Calculated properties

We ran PBEsol with a finer k-mesh on r²SCAN+rVV10 geometries on a short-circuited W(110)/Hf0.5Zr0.5O2(001)/W(110) capacitor with a polar Pca2_1 film (8 cation planes thick, ordered alloy, bcc W strained to fit the film, single domain, polarization counted from cubic fluorite, with Ge in place of all the outermost cations at its top interface, at the top electrode) (remark: the same calculation in r2SCAN+rVV10 missed its lab check; an interface reacted; includes any change in the interface's bonding) and found that its switching-induced shift of the electron injection barrier (P away from minus toward the electrode) is 1.23 eV.
We ran rev-vdW-DF2 on an ordered monolayer of the thiol C11H24S (R-SH → RS* + ½ H2, R = undecyl) on bare RuAl(110) (5.32 molecules per nm², 2 per cell) (remark: this kind of calculation missed its lab check; r2SCAN+rVV10's magnetism here may be an artefact; such changes were mostly too negative) and found that its work function shift relative to the uncoated surface is -1.46 eV.
When an ordered monolayer of the phosphonic acid C18H39O3P (R-PO(OH)2 → RPO3H* + H*, R = octadecyl, H* on a surface anion) on pristine (010) surface of β-Ga2O3 (grafting density 1.46 molecules/nm², 1 per simulation cell) is calculated with rev-vdW-DF2 (remark: protons moved, so the layer isn't quite the equation's product), the no. of gauche bonds in tails is 0 per cell, the average number of bonds to the surface is 2 per molecule and the average adsorbate–substrate bond length d(O–Ga) is 1.85 Å.
When the complex formed by substitutional Li on the Al site and substitutional Hf on the Al site (Li_Al–Hf_Al) in AlN (lowest formation energy configuration for each q) is calculated with DD-r²SCAN (remark: not checked against measurements), the relaxation volume ΔV_rel of the -1 charge state, Fermi energy at the valence band edge is 9.7 Å³, the relaxation volume at charge -1, Fermi level at the bottom of the conduction band is 2.7 Å³, the dΔE_f/dε for (001) in-plane biaxial strain (positive in tension), q = -1, εF = 0 at the VBM is -456 meV/%, the rate of change of the formation energy with uniaxial-stress tensile strain along [100], q = -1, Fermi energy at the valence band edge, lowest value over orientations is -175 meV/% and the max. dE_f/dε over orientations (uniaxial stress ∥ [100], tensile ε > 0, q = -1, EF = E_VBM) is -156 meV/%.